DyAgGe (P-62m)
functional: r²SCAN
imaginary part of the dielectric constant due to interband transitions at 0.5 eV: 15
imaginary part of the dielectric constant due to interband transitions at 0.75 eV: 13
imaginary part of the dielectric constant due to interband transitions at 1 eV: 20
imaginary part of the dielectric constant due to interband transitions at 1.25 eV: 23
imaginary part of the dielectric constant due to interband transitions at 1.5 eV: 22
imaginary part of the dielectric constant due to interband transitions at 2 eV: 18

Y6Rh5Ir (Cmmm)
functional: r²SCAN
imaginary part of the dielectric constant due to interband transitions at 0.5 eV: 94
imaginary part of the dielectric constant due to interband transitions at 0.75 eV: 47
imaginary part of the dielectric constant due to interband transitions at 1 eV: 32
imaginary part of the dielectric constant due to interband transitions at 1.25 eV: 21
imaginary part of the dielectric constant due to interband transitions at 1.5 eV: 15
imaginary part of the dielectric constant due to interband transitions at 2 eV: 8.7

La-Ru-Pd-Al compound LaRuPd2Al4 (No. 166)
functional: r²SCAN
imaginary part of the dielectric constant due to interband transitions at 0.5 eV: 25
imaginary part of the dielectric constant due to interband transitions at 0.75 eV: 27
imaginary part of the dielectric constant due to interband transitions at 1 eV: 32
imaginary part of the dielectric constant due to interband transitions at 1.25 eV: 21
imaginary part of the dielectric constant due to interband transitions at 1.5 eV: 19
imaginary part of the dielectric constant due to interband transitions at 2 eV: 15

HoNi10Si2 (P4/nmm)
functional: r²SCAN
imaginary part of the dielectric constant due to interband transitions at 0.5 eV: 91
imaginary part of the dielectric constant due to interband transitions at 0.75 eV: 66
imaginary part of the dielectric constant due to interband transitions at 1 eV: 46
imaginary part of the dielectric constant due to interband transitions at 1.25 eV: 35
imaginary part of the dielectric constant due to interband transitions at 1.5 eV: 29
imaginary part of the dielectric constant due to interband transitions at 2 eV: 23

La-Ir-Ga compound La5IrGa2 (No. 55)
functional: r²SCAN
imaginary part of the dielectric constant due to interband transitions at 0.5 eV: 81
imaginary part of the dielectric constant due to interband transitions at 0.75 eV: 56
imaginary part of the dielectric constant due to interband transitions at 1 eV: 37
imaginary part of the dielectric constant due to interband transitions at 1.25 eV: 29
imaginary part of the dielectric constant due to interband transitions at 1.5 eV: 24
imaginary part of the dielectric constant due to interband transitions at 2 eV: 19

La-Os compound La3Os (No. 62)
functional: r²SCAN
imaginary part of the dielectric constant due to interband transitions at 3 eV: 13
imaginary part of the dielectric constant due to interband transitions at 5 eV: 6.3

Sr-Pt-Au-Sn compound Sr2Pt3AuSn4 (No. 115)
functional: r²SCAN
imaginary part of the dielectric constant due to interband transitions at 0.5 eV: 57
imaginary part of the dielectric constant due to interband transitions at 0.75 eV: 47
imaginary part of the dielectric constant due to interband transitions at 1 eV: 32
imaginary part of the dielectric constant due to interband transitions at 1.25 eV: 23
imaginary part of the dielectric constant due to interband transitions at 1.5 eV: 20
imaginary part of the dielectric constant due to interband transitions at 2 eV: 15

Ta-Ru-Al compound Ta5Ru6Al (No. 71)
functional: r²SCAN
imaginary part of the dielectric constant due to interband transitions at 0.5 eV: 54
imaginary part of the dielectric constant due to interband transitions at 0.75 eV: 34
imaginary part of the dielectric constant due to interband transitions at 1 eV: 38
imaginary part of the dielectric constant due to interband transitions at 1.25 eV: 31
imaginary part of the dielectric constant due to interband transitions at 1.5 eV: 26
imaginary part of the dielectric constant due to interband transitions at 2 eV: 30

Tb-Be compound TbBe13 (No. 226)
functional: r²SCAN
imaginary part of the dielectric constant due to interband transitions at 0.5 eV: 56
imaginary part of the dielectric constant due to interband transitions at 0.75 eV: 20
imaginary part of the dielectric constant due to interband transitions at 1 eV: 15
imaginary part of the dielectric constant due to interband transitions at 1.25 eV: 14
imaginary part of the dielectric constant due to interband transitions at 1.5 eV: 13
imaginary part of the dielectric constant due to interband transitions at 2 eV: 16

thulium iron boride (TmFe2B2) (No. 139)
functional: r²SCAN
imaginary part of the dielectric constant due to interband transitions at 0.5 eV: 30
imaginary part of the dielectric constant due to interband transitions at 0.75 eV: 32
imaginary part of the dielectric constant due to interband transitions at 1 eV: 28
imaginary part of the dielectric constant due to interband transitions at 1.25 eV: 27
imaginary part of the dielectric constant due to interband transitions at 1.5 eV: 24
imaginary part of the dielectric constant due to interband transitions at 2 eV: 22

La2FeCuC (P4/mmm)
functional: r²SCAN
imaginary part of the dielectric constant due to interband transitions at 3 eV: 9.8
imaginary part of the dielectric constant due to interband transitions at 5 eV: 6.8

La3SiN (No. 62)
functional: r2SCAN+rVV10
imaginary part of the dielectric constant due to interband transitions at 3 eV: 11
imaginary part of the dielectric constant due to interband transitions at 5 eV: 7.0